* ZrIr [Cmcm, No. 63]: r2SCAN meta-GGA bulk resistivity times mean free path along the axis where the product is largest 19.8 ×10⁻¹⁶ Ω m²
* Mg2PdSi [R3m, No. 160]: r2SCAN meta-GGA bulk resistivity times mean free path along the axis where the product is largest 24.2 ×10⁻¹⁶ Ω m²
* Y4Cu2S [C2/m]: r2SCAN meta-GGA bulk resistivity times mean free path along the axis where the product is largest 58.1 ×10⁻¹⁶ Ω m²
* NiPt3Al4 [R3, No. 146]: r2SCAN meta-GGA bulk resistivity times mean free path along the axis where the product is largest 37.8 ×10⁻¹⁶ Ω m²
* Ni4CoO8 [C2/m, No. 12]: r²SCAN+U bulk resistivity times mean free path along the axis where the product is largest 42.7 ×10⁻¹⁶ Ω m², current spin polarization 100 %
* SrGa2Sn4 [Cmmm]: r2SCAN meta-GGA bulk resistivity times mean free path along the axis where the product is largest 57.3 ×10⁻¹⁶ Ω m²
* ZrTa14Nb [Cmmm, No. 65]: r2SCAN meta-GGA bulk resistivity times mean free path along the axis where the product is largest 7.37 ×10⁻¹⁶ Ω m²
* U3TiSb5 [P63/mcm]: r²SCAN+rVV10 bulk resistivity times mean free path along the axis where the product is largest 50.0 ×10⁻¹⁶ Ω m², current spin polarization -39 %
* Pu5Os3 [I4/mcm, No. 140]: r2SCAN meta-GGA bulk resistivity times mean free path along the axis where the product is largest 24.0 ×10⁻¹⁶ Ω m², current spin polarization -56 %
* Cs2Pd2Au [R-3m]: r²SCAN+rVV10 bulk resistivity times mean free path along the axis where the product is largest 106 ×10⁻¹⁶ Ω m², current spin polarization 2 %
* Mo2Ni3Ge [P6_3/mmc, No. 194]: r2SCAN meta-GGA bulk resistivity times mean free path along the axis where the product is largest 22.8 ×10⁻¹⁶ Ω m²
* CrRh2Cu [P4/mmm, No. 123]: r2SCAN meta-GGA bulk resistivity times mean free path along the axis where the product is largest 18.9 ×10⁻¹⁶ Ω m²
* Nb12Rh3Ir [Pmmm, No. 47]: r2SCAN meta-GGA bulk resistivity times mean free path along the axis where the product is largest 15.9 ×10⁻¹⁶ Ω m²
* Ag4AuO4 [I4/m]: r2SCAN meta-GGA bulk resistivity times mean free path along the axis where the product is largest 56.9 ×10⁻¹⁶ Ω m²
* ZrMnSi2 [Immm]: r2SCAN meta-GGA bulk resistivity times mean free path along the axis where the product is largest 43.5 ×10⁻¹⁶ Ω m²
* ordered AuIn0.5Al0.5 [R-3m, No. 166]: r2SCAN meta-GGA bulk resistivity times mean free path along the axis where the product is largest 11.1 ×10⁻¹⁶ Ω m²